Simulation summary

According to hybrid DFT (HSE06), a Cs substitutional on Ba (Cs_Ba) (site 2 of 2) in trigonal Nb₂ScBa₃O₉ (space group P3̄m1) (sublattice concentration 1/6) has a density of states within about 0.4 eV of the Fermi energy of 0.156 states/eV per atom.
At the r2SCAN+D3(BJ)-ATM level, tetragonal Ga₂AgRh₂ (space group P4/mbm) shows a density of states within about 0.2 eV of the Fermi energy of 0.339 states/eV per atom.
According to r2SCAN+rVV10, a two-dimensional (2D) nanosheet of rhombohedral NiMnSTe (space group R3m) (2 monolayers) (remark: doubtful) has a density of states within about 0.2 eV of the Fermi energy of 0.436 states/eV per atom, a spin polarization near the Fermi level of 38.53 % and a largest on-site spin moment of 4.090 Bohr magnetons.
According to hybrid DFT (HSE06), tetragonal Au₅Ni₁₃Li₂ (space group I4̄) (far configuration) (remark: doubtful: it includes the strain energy of another functional's geometry) has a defect pairing energy (negative when pairing is favourable) of 2.797 eV.
At the PET-MAD-S 1.6 (machine-learned potential) level, monoclinic Sn₃Si₂CGe₄ (space group C2) shows an enthalpy of formation of 0.2 eV/atom.
According to DFT (PBEsol), a neutral Sr self-interstitial (Srᵢ) in rhombohedral Gd₄Sr₃O₉ (space group R3) (cell size N_atoms = 32) (remark: doubtful) has a total spin moment ms of the cell of 54.12 Bohr magnetons and a largest on-site spin moment of 6.791 Bohr magnetons.
At the DFT (PBEsol) level, S substituting for N in GaAlNP (space group Pmc21) (1 in 8) shows a substitutional energy of 0.4 eV.
According to rVV10, monoclinic Bi₃SbS₂Te₄ (space group Pm) has a bulk elastic modulus of 31 GPa.
At the DFT (PBEsol) level, a film, in (110) orientation, of SnPb₃Se₄ (parent-cubic {100} orientation, thickness of about 12 Å, with replacement of the outermost tin by germanium) shows an ionisation energy of 4.5 eV.
At the DFT (r2SCAN) level, a Pd substitutional on Au (Pd_Au) in monoclinic In₃CuAu₂Y₂Ca (space group Cm) (sublattice concentration 1/6) shows a density of states within about 0.4 eV of the Fermi energy of 0.462 states/eV per atom.
According to hybrid DFT (HSE06), orthorhombic tungsten tetraboride (space group Immm) has an enthalpy of formation of -0.1 eV/atom.
According to hybrid DFT (HSE06), the (101̄0) rhombohedral potassium tribromide surface (space group R3̄m) (film 10.7 angstroms in thickness) has an average nearest-neighbor distance of 2.698 Å, a vertical distance between the film's topmost and bottommost nuclei of 10.50 Å and a shortest interatomic distance of 2.390 Å.